Computed values

SnGa₈In₃ in P3m1 was studied in DFT (r2SCAN), where its principal EFG component Vzz at the Sn site equals -3.76 ×10²¹ V/m² and its quadrupole asymmetry parameter for tin equals 0.00. BaRhZn3 in C2/m was studied in DFT (r2SCAN), where its principal EFG component Vzz at the Ba site equals -13.3 ×10²¹ V/m², its quadrupole asymmetry parameter for barium equals 0.24, its unsigned quadrupole coupling constant (QCC) of Ba equals 75.8 MHz, its highest Ba NQR frequency equals 38.3 MHz, its principal EFG component Vzz at the Rh site equals 7.85 ×10²¹ V/m² and its quadrupole asymmetry parameter for rhodium equals 0.00. Sn₄InNi₂Y₄ in C2/m was studied in DFT (r2SCAN), where its principal EFG component Vzz at the Ni site equals -1.76 ×10²¹ V/m², its quadrupole asymmetry parameter for nickel equals 0.50, its unsigned quadrupole coupling constant (QCC) of Ni equals 6.88 MHz, its highest Ni NQR frequency equals 3.58 MHz, its principal EFG component Vzz at the In site equals -8.35 ×10²¹ V/m² and its quadrupole asymmetry parameter for indium equals 0.35. RbScSe₂O₆ in P6₃mc was studied in DFT (r2SCAN), where its principal EFG component Vzz at the Rb site equals 1.72 ×10²¹ V/m², its quadrupole asymmetry parameter for rubidium equals 0.00, its unsigned quadrupole coupling constant (QCC) of Rb equals 5.57 MHz, its highest Rb NQR frequency equals 2.78 MHz, its principal EFG component Vzz at the Sc site equals 1.58 ×10²¹ V/m² and its quadrupole asymmetry parameter for scandium equals 0.00. TaTi₄Hf in C2/m was studied in DFT (r2SCAN), where its principal EFG component Vzz at the Hf site equals -10.7 ×10²¹ V/m², its quadrupole asymmetry parameter for hafnium equals 0.92, its unsigned quadrupole coupling constant (QCC) of Hf equals 872 MHz, its highest Hf NQR frequency equals 170 MHz, its principal EFG component Vzz at the Ta site equals 13.6 ×10²¹ V/m² and its quadrupole asymmetry parameter for tantalum equals 0.20. TiHf₃C₂As₂ in P3m1 was studied in DFT (r2SCAN), where its principal EFG component Vzz at the Ti site equals -1.13 ×10²¹ V/m², its quadrupole asymmetry parameter for titanium equals 0.00, its unsigned quadrupole coupling constant (QCC) of Ti equals 6.78 MHz and its highest Ti NQR frequency equals 1.45 MHz. Within r2SCAN+rVV10, USr₃S₆ in R3̄c is found to have a principal EFG component Vzz at the Sr site of -4.28 ×10²¹ V/m², a quadrupole asymmetry parameter for strontium of 0.23, an unsigned quadrupole coupling constant (QCC) of Sr of 31.6 MHz, a highest Sr NQR frequency of 5.24 MHz, a principal EFG component Vzz at the U site of 0.84 ×10²¹ V/m² and a quadrupole asymmetry parameter for uranium of 0.00. LaRh2PdB in P4/mmm was studied in DFT (r2SCAN), where its principal EFG component Vzz at the Pd site equals -8.36 ×10²¹ V/m², its quadrupole asymmetry parameter for palladium equals 0.00, its unsigned quadrupole coupling constant (QCC) of Pd equals 133 MHz, its highest Pd NQR frequency equals 40.0 MHz, its principal EFG component Vzz at the B site equals 0.36 ×10²¹ V/m² and its quadrupole asymmetry parameter for boron equals 0.00. Within r2SCAN+rVV10, Ga₃FrI₈ in C2/m is found to have a principal EFG component Vzz at the Fr site of 15.6 ×10²¹ V/m² and a quadrupole asymmetry parameter for francium of 0.83. Within DFT (r2SCAN), TiU₃Na₄N₈ in C2 is found to have a principal EFG component Vzz at the Ti site of 3.58 ×10²¹ V/m², a quadrupole asymmetry parameter for titanium of 0.69, an unsigned quadrupole coupling constant (QCC) of Ti of 21.4 MHz and a highest Ti NQR frequency of 4.34 MHz. Within DFT (r2SCAN), Sr₃O₂F in Cmcm is found to have a principal EFG component Vzz at the O site of 0.84 ×10²¹ V/m², a quadrupole asymmetry parameter for oxygen of 0.77, an unsigned quadrupole coupling constant (QCC) of O of 0.520 MHz, a highest O NQR frequency of 0.143 MHz, a principal EFG component Vzz at the F site of 1.12 ×10²¹ V/m² and a quadrupole asymmetry parameter for fluorine of 0.69. Rb2AlHF4 in P4/mmm was studied in DFT (r2SCAN), where its principal EFG component Vzz at the F site equals 5.82 ×10²¹ V/m² and its quadrupole asymmetry parameter for fluorine equals 0.19.